{"compound": "RbNb4O10", "space_group": "P-1", "method": "r2SCAN", "surface energy weighted by Wulff facet area fractions [J m⁻²]": 0.34, "fractional area of the dominant set of symmetry-equivalent faces on the Wulff polyhedron [%]": 62, "Wulff shape flatness": 3.45, "elongation of the Wulff shape": 1.05, "Wulff shape sphericity Ψ": 0.69, "E_f of a 5 nm nanoparticle [eV atom⁻¹]": -2.748}
{"compound": "Al1 Cs1 La4 O20 Ta4 Ti1", "space_group": "P-1", "method": "r2SCAN", "surface energy weighted by Wulff facet area fractions [J m⁻²]": 0.39, "fractional area of the dominant set of symmetry-equivalent faces on the Wulff polyhedron [%]": 75, "Wulff shape flatness": 5.65, "elongation of the Wulff shape": 1.03, "Wulff shape sphericity Ψ": 0.57, "E_f of a 5 nm nanoparticle [eV atom⁻¹]": -3.287}
{"compound": "Cs1 Hf8 N10", "space_group": "R-3m", "method": "r²SCAN+rVV10", "surface energy weighted by Wulff facet area fractions [J m⁻²]": 0.76, "fractional area of the dominant set of symmetry-equivalent faces on the Wulff polyhedron [%]": 67, "Wulff shape flatness": 4.77, "elongation of the Wulff shape": 1, "Wulff shape sphericity Ψ": 0.59, "E_f of a 5 nm nanoparticle [eV atom⁻¹]": -1.694}
{"compound": "S9 V5", "space_group": "C2/m", "method": "r2SCAN", "surface energy weighted by Wulff facet area fractions [J m⁻²]": 0.29, "fractional area of the dominant set of symmetry-equivalent faces on the Wulff polyhedron [%]": 46, "Wulff shape flatness": 2.19, "elongation of the Wulff shape": 1.35, "Wulff shape sphericity Ψ": 0.77, "E_f of a 5 nm nanoparticle [eV atom⁻¹]": -1.033}
{"compound": "CsGe2SiP3", "space_group": "C2/m", "method": "r²SCAN+rVV10", "surface energy weighted by Wulff facet area fractions [J m⁻²]": 0.36, "fractional area of the dominant set of symmetry-equivalent faces on the Wulff polyhedron [%]": 33, "Wulff shape flatness": 1.05, "elongation of the Wulff shape": 2.28, "Wulff shape sphericity Ψ": 0.83, "E_f of a 5 nm nanoparticle [eV atom⁻¹]": -0.213}
{"compound": "Ag13 Te1", "space_group": "P3", "method": "r²SCAN+rVV10", "surface energy weighted by Wulff facet area fractions [J m⁻²]": 0.57, "fractional area of the dominant set of symmetry-equivalent faces on the Wulff polyhedron [%]": 61, "Wulff shape flatness": 3.18, "elongation of the Wulff shape": 1, "Wulff shape sphericity Ψ": 0.72, "E_f of a 5 nm nanoparticle [eV atom⁻¹]": 0.117}
{"compound": "Al6 O1", "space_group": "P3m1", "method": "r²SCAN+rVV10", "surface energy weighted by Wulff facet area fractions [J m⁻²]": 1.13, "fractional area of the dominant set of symmetry-equivalent faces on the Wulff polyhedron [%]": 28, "Wulff shape flatness": 1.21, "Wulff shape sphericity Ψ": 0.90, "E_f of a 5 nm nanoparticle [eV atom⁻¹]": -0.595}
{"compound": "Ta14HgTe2Se2", "space_group": "P-4m2", "method": "r²SCAN+rVV10", "surface energy weighted by Wulff facet area fractions [J m⁻²]": 0.49, "fractional area of the dominant set of symmetry-equivalent faces on the Wulff polyhedron [%]": 81, "Wulff shape flatness": 8.32, "elongation of the Wulff shape": 1, "Wulff shape sphericity Ψ": 0.48}